DFT results

According to DFT-r2SCAN, the neutral silicon vacancy (next to 3 C) in CSi$_{3}$ [P3m1, #156] (cell size N$_{atoms}$ = 36) has a DOS within ~0.4 eV of E$_{F}$ of 0.115 states/eV per atom.
According to DFT-PBE, an oxygen-on-sulfur substitution in tetrapalladium sulfide [P$\bar{4}$2$_{1}$c, #114] (1 in every 8 substituted) has a DOS within ~0.4 eV of E$_{F}$ of 0.672 states/eV per atom.
According to DFT-PBEsol, a neutral Mg-on-In antisite in MgIn2 [C2/m] (27-atom cell) has a DOS within ~0.4 eV of E$_{F}$ of 0.413 states/eV per atom.
According to DFT-PBE, TaSnSi8C10 [Pm] has a DOS within ~0.4 eV of E$_{F}$ of 0.149 states/eV per atom and a mixing energy relative to SnSi$_{4}$C$_{5}$ and TaSi$_{4}$C$_{5}$ in the R3m structure of 8.069 meV atom⁻¹.
At the DFT-r2SCAN level, a hafnium-on-zirconium substitution (site 4 of 4) in Zr$_{2}$As$_{3}$P [Pm, #6] (dopant: Hf, 12.5%) shows a DOS within ~0.4 eV of E$_{F}$ of 0.149 states/eV per atom.
At the LAK level, a tantalum-on-yttrium substitution in YB$_{2}$C$_{2}$ [P4/mbm, #127] (1 in every 8 substituted) shows a DOS within ~0.4 eV of E$_{F}$ of 0.147 states/eV per atom.
According to PBE+D4, the neutral indium vacancy in In$_{2}$Au$_{4}$Rb [I4/mcm, #140] (cell size N$_{atoms}$ = 28) has a DOS within ~0.4 eV of E$_{F}$ of 0.316 states/eV per atom.
At the r2SCAN+SOC level, Ga$_{4}$TiHf [I$\bar{4}$m2, #119] shows a DOS within ~0.4 eV of E$_{F}$ of 0.330 states/eV per atom.
According to rVV10, fcc aluminum has a DOS within ~0.4 eV of E$_{F}$ of 0.400 states/eV per atom.
According to DFT-PBE, neutral antisite germanium on the carbon sublattice (site 2 of 2) in Si$_{2}$CGe [P3m1, #156] (cell size N$_{atoms}$ = 32) has a DOS within ~0.4 eV of E$_{F}$ of 0.154 states/eV per atom.
At the PW91 level, Al$_{4}$CuPt$_{3}$ [R3, #146] (remark: doubtful: the average over energy may be far from the value at the Fermi level itself, and can even change the other way) shows a DOS within ~0.4 eV of E$_{F}$ of 0.217 states/eV per atom.
At the DFT-PBEsol level, the neutral molybdenum vacancy in α-molybdenum disilicide [I4/mmm, #139] (cell size N$_{atoms}$ = 27) shows a DOS within ~0.4 eV of E$_{F}$ of 0.141 states/eV per atom.